Computed values

Formula	Symmetry	System	Functional	Result
trigonal ordered Ge0.25Si0.75	P3m1	-2% equibiaxial strain in (10-10)	DFT-LDA	V/N 19.7 Å^3/atom
α-LiAlO2	-	-	PBE+D3	hole eff. mass (directional harmonic avg.) 1.753 m₀
tetragonal ordered Cd0.5Zn0.5Te	P-4m2	fixed HgZnTe2 cell	DFT (PBEsol)	K_0 44 GPa
rhombohedral Ti4MoN5	R-3m	-	DFT (PBE)	formation energy per atom -1.42 eV per atom